{"compound": "amorphous HfO2 surface with an initial OH density of 6.7 nm⁻², after uptake of 0.8 HF nm⁻²", "system": "in-plane supercell area: 1.20 nm2", "method": "r2SCAN+rVV10", "remark": "a rebuilt layer, which a real surface needn't reach; one patch of a glass that a learned potential made", "vacuum-level shift ΔE_vac from the unmodified surface, with the slab-interior potential as reference [eV]": 0.10}
{"compound": "initially clean GaN(10-10) after adsorption of 12.2 Cl atoms per nm²", "system": "in-plane supercell area: 0.99 nm2", "method": "HSE06//r2SCAN+rVV10", "remark": "a rebuilt layer, which a real surface needn't reach", "vacuum-level shift ΔE_vac from the unmodified surface, with the slab-interior potential as reference [eV]": 1.98}
{"compound": "initially uncovered monoclinic-phase WO3 (001) facet following adsorption of 3.7 HCl per square nanometre", "system": "in-plane supercell area: 1.08 nm2", "method": "rev-vdW-DF2//r2SCAN+rVV10", "vacuum-level shift ΔE_vac from the unmodified surface, with the slab-interior potential as reference [eV]": 0.41}
{"compound": "initially unpassivated silicon (111), 2×2 adatom model with rest atoms, after adsorbing 2.6 fluorine atoms per nm²", "system": "in-plane supercell area: 1.53 nm2", "method": "r2SCAN+rVV10", "remark": "a rebuilt layer, which a real surface needn't reach; this method missed its lab check on level shifts", "vacuum-level shift ΔE_vac from the unmodified surface, with the slab-interior potential as reference [eV]": 0.40}
{"compound": "SnO2(110) (rutile, initially clean) following 1:2 O-to-F exchange of 2.3 O/nm²", "system": "in-plane supercell area: 1.29 nm2", "method": "rev-vdW-DF2//r2SCAN+rVV10", "remark": "sensitive to the slab's thickness", "vacuum-level shift ΔE_vac from the unmodified surface, with the slab-interior potential as reference [eV]": 0.85}
{"compound": "dimerized Si0.5Ge0.5(100) (2×1) with one H at each end of every dimer, after O adsorption at an areal density of 6.5 atoms per nm²", "system": "in-plane supercell area: 1.23 nm2", "method": "RPBE//r2SCAN+rVV10", "remark": "a rebuilt layer, which a real surface needn't reach; one random arrangement of the alloy; r2SCAN+rVV10 missed its lab check on level shifts", "vacuum-level shift ΔE_vac from the unmodified surface, with the slab-interior potential as reference [eV]": 0.13}
{"compound": "bare buckled-dimer Ge(100), p(2×2) cell, following sulfur adsorption to 6.3 × 10¹⁴ cm⁻²", "system": "in-plane supercell area: 1.28 nm2", "method": "HSE06//r2SCAN+rVV10", "remark": "a rebuilt layer, which a real surface needn't reach; r2SCAN+rVV10 missed its lab check on level shifts", "vacuum-level shift ΔE_vac from the unmodified surface, with the slab-interior potential as reference [eV]": 0.88}
{"compound": "initially bare rutile TiO2(110), after replacing 3.5 O per nm² by S", "system": "in-plane supercell area: 1.15 nm2", "method": "rev-vdW-DF2//r2SCAN+rVV10", "remark": "sensitive to the slab's thickness", "vacuum-level shift ΔE_vac from the unmodified surface, with the slab-interior potential as reference [eV]": 0.32}
{"compound": "3.0 HCl/nm² adsorbed on hydroxylated monoclinic ZrO2(-111) with an initial bridging-OH coverage of 4.5 nm⁻²", "system": "in-plane supercell area: 1.33 nm2", "method": "r2SCAN+rVV10", "remark": "a rebuilt layer, which a real surface needn't reach", "vacuum-level shift ΔE_vac from the unmodified surface, with the slab-interior potential as reference [eV]": 1.02}
{"compound": "diamond(111), with one H on each top C atom, after replacing 18.3 H per nm² by Cl", "system": "0.88 nm² cell", "method": "HSE06//r2SCAN+rVV10", "remark": "a rebuilt layer, which a real surface needn't reach; r2SCAN+rVV10 missed its lab check on level shifts", "vacuum-level shift ΔE_vac from the unmodified surface, with the slab-interior potential as reference [eV]": 2.98}
{"compound": "initially bare α-Al2O3(1-102), after replacing 4.1 O per nm² by S", "system": "in-plane supercell area: 1.22 nm2", "method": "rev-vdW-DF2//r2SCAN+rVV10", "vacuum-level shift ΔE_vac from the unmodified surface, with the slab-interior potential as reference [eV]": 1.51}
{"compound": "rutile-type GeO2(110) slab with 8.4 HF per nm² adsorbed on its originally bare surface", "system": "in-plane supercell area: 1.07 nm2", "method": "HSE06//r2SCAN+rVV10", "remark": "sensitive to the slab's thickness", "vacuum-level shift ΔE_vac from the unmodified surface, with the slab-interior potential as reference [eV]": 0.01}
{"compound": "reconstructed (101) surface of α-cristobalite SiO2 with NH2, with 1.2 HF per nm² adsorbed", "system": "in-plane supercell area: 1.63 nm2", "method": "rev-vdW-DF2//r2SCAN+rVV10", "remark": "the surface is metastable, as it has a lower form", "vacuum-level shift ΔE_vac from the unmodified surface, with the slab-interior potential as reference [eV]": 0.32}
{"compound": "reconstructed, initially clean β-Si3N4(0001) slab with 3 Br substituted for each of 0.7 N atoms per nm²", "system": "in-plane supercell area: 1.50 nm2", "method": "r2SCAN+rVV10", "remark": "a rebuilt layer, which a real surface needn't reach", "vacuum-level shift ΔE_vac from the unmodified surface, with the slab-interior potential as reference [eV]": 0.16}
{"compound": "pristine Cu2O(111) after adsorption of 4.8 HCl/nm²", "system": "in-plane supercell area: 1.24 nm2", "method": "r2SCAN+rVV10", "remark": "a rebuilt layer, which a real surface needn't reach", "vacuum-level shift ΔE_vac from the unmodified surface, with the slab-interior potential as reference [eV]": 0.85}
{"compound": "AlN(0001) with 75% of the surface Al atoms terminated by NH2 and 25% by NH3, after adsorption of 6.0 HCl/nm²", "system": "in-plane supercell area: 1.00 nm2", "method": "HSE06//r2SCAN+rVV10", "remark": "the polar slab has an unscreened field", "vacuum-level shift ΔE_vac from the unmodified surface, with the slab-interior potential as reference [eV]": 1.54}
{"compound": "initially clean InP(110) after adsorption of 4.1 N atoms per nm²", "system": "in-plane supercell area: 1.47 nm2", "method": "r2SCAN+rVV10", "remark": "a rebuilt layer, which a real surface needn't reach; this method missed its lab check on level shifts", "vacuum-level shift ΔE_vac from the unmodified surface, with the slab-interior potential as reference [eV]": -0.14}
{"compound": "HCl/a-InGaZnO4 (coverage 3.4 nm⁻², clean starting surface)", "system": "in-plane supercell area: 1.16 nm2", "method": "RPBE//r2SCAN+rVV10", "remark": "a rebuilt layer, which a real surface needn't reach; one patch of a glass that a learned potential made", "vacuum-level shift ΔE_vac from the unmodified surface, with the slab-interior potential as reference [eV]": -0.23}
{"compound": "initially clean GaAs(110) after adsorption of 8.9 O atoms per nm²", "system": "in-plane supercell area: 1.35 nm2", "method": "rev-vdW-DF2//r2SCAN+rVV10", "remark": "a rebuilt layer, which a real surface needn't reach; r2SCAN+rVV10 missed its lab check on level shifts", "vacuum-level shift ΔE_vac from the unmodified surface, with the slab-interior potential as reference [eV]": 0.12}
{"compound": "hydroxylated hexagonal La2O3(0001) (rearranged, surface OH) with 5.0 HF/nm² adsorbed", "system": "in-plane supercell area: 1.20 nm2", "method": "HSE06//r2SCAN+rVV10", "remark": "a rebuilt layer, which a real surface needn't reach", "vacuum-level shift ΔE_vac from the unmodified surface, with the slab-interior potential as reference [eV]": 0.89}